vanadium trialuminide (I4/mmm) (in the TiAl$_{3}$ lattice) was studied in PBE, where its mean nearest-neighbor separation equals 2.719 angstrom and its average distance from the V site to its 12 nearest neighbors equals 2.831 angstrom.
Within PBE, WMo2 (Fmmm) (+2% uniaxial strain along [010], other dimensions held) is found to have a mean nearest-neighbor separation of 2.743 angstrom, a shortest bond length from W to its first coordination sphere of 2.747 angstrom and a longest W bond length in the first coordination shell of 2.784 angstrom.